Simulation summary

1. IrCo$_{3}$ [P$\bar{6}$m2]: r2SCAN net magnetization 0.00 μB per atom
2. WSe$_{3}$ [P$\bar{4}$2$_{1}$m]: revTPSS (remark: doubtful: it includes the strain energy of another functional's geometry) formation energy from the elements 0.10 eV atom⁻¹